(010) WSi$_{2}$C$_{3}$ surface (#44), 19.1 Å thin film
functional: BLYP
remark: doubtful: it includes the strain energy of another functional's geometry
γ$_{surf}$: 1.40 J m-2

In$_{5}$P$_{2}$As$_{3}$ (#5)
functional: DFT (PBEsol)
softest optical mode frequency at q = 0 (negative if unstable): 60.94 cm^-1

anti-K2NiF4-type Bi$_{2}$Ca$_{4}$O, substitutional S impurity at the O site, substitution level 1/5
functional: r²SCAN+D3(BJ)-ATM
calculated widest band gap in the vicinity of the Fermi level: 1.204 eV
calculated occupied-unoccupied gap: 1.204 eV

(110) AuPd$_{4}$Sc$_{5}$ surface (#123), 9.2 Å thin film
functional: HSE06 hybrid DFT
density of states within about 0.2 eV of the Fermi energy: 0.523 states/eV per atom